formula; space group; system; functional; remark; result
Cs₂CaCl₂I₂; I4/mmm, #139; -; HSE03; -; calculated band gap 5.15 eV
Pd2Te3; R-3m; neutral Pd interstitial, 35-atom cell, Pd-rich; DFT-LDA; doubtful: it includes the strain energy of another functional's geometry; E_f -0.70 eV
In₂HfSe₃ (indium hafnium selenide); P2₁/m, #11; two-dimensional structure, layer count 2; rVV10; -; electron affinity χ 3.79 eV
Mg₂PtPd₃ intermetallic; Cmmm, #65; point defect V(Pd)⁰ (next to 4 Mg, 4 Pd and 4 Pt), relative to the pure elements, supercell of 36 atoms; r2SCAN meta-GGA; -; E_f 1.45 eV
Pd₃Ag intermetallic; Cmmm, #65; point defect Cd(Pd) (next to 4 Ag and 8 Pd), 1/27 substitution; r2SCAN+D3(BJ); -; substitution energy E_sub -1.13 eV
SrInAlTe4; P4/nbm; (100) surface, 4.1 Å film; r2SCAN meta-GGA; -; valence band maximum below the vacuum level 5.67 eV
SnGe3S4Se4; P222; -; r2SCAN50; doubtful: it includes the strain energy of another functional's geometry; alloy formation enthalpy from the Pccm parent compounds SnSSe and GeSSe 9.267 meV atom⁻¹
monoclinic wolframite ScNbO₄; -; point defect Er(Sc), 1/4 substitution; r2SCAN meta-GGA; -; substitution energy E_sub -0.66 eV
Sc₄AsTe₃; Cmmm, #65; -; r2SCAN meta-GGA; -; "a 8.261 Å; unit cell dimension b 11.60 Å; c 4.058 Å"
tI32-BaGe₃; -; point defect La(Ba) (12-fold site), 1/8 substitution; vdW-DF2; doubtful: it includes the strain energy of another functional's geometry; substitution energy E_sub -0.39 eV
HfTiVSe₆ (hafnium titanium vanadium selenide); Cm, #8; -; r2SCAN meta-GGA; -; "DOS within ~0.2 eV of EF 0.390 states/eV per atom; spin polarization P close to the Fermi level 61.35 %; maximum spin magnetic moment on a single atom 1.464 Bohr magnetons"
Ti₅Ru₆Al intermetallic; Immm, #71; (001) surface plane, d_slab = 19.3 Å; r2SCAN meta-GGA; -; surface energy per unit area 2.90 J m-2
(010) Ge₂Bi₂Se₅ surface; Cm, #8; d_slab = 8.6 Å; TM; doubtful: it includes the strain energy of another functional's geometry; surface energy per unit area 0.27 J m-2
(110) ordered FeGa₀.₂Al₀.₈ surface; P4/mmm, #123; d_slab = 8.1 Å; HSE06 hybrid DFT; doubtful: it includes the strain energy of another functional's geometry; surface energy per unit area 0.51 J m-2
CaAgCuSi₂ (calcium silver copper silicide); I4̄m2, #119; (100) surface plane, d_slab = 8.2 Å; DFT-LDA; -; DOS within ~0.2 eV of EF 0.354 states/eV per atom
Cu3Si2; R-3m; -; DFT (PBEsol); -; B0 144 GPa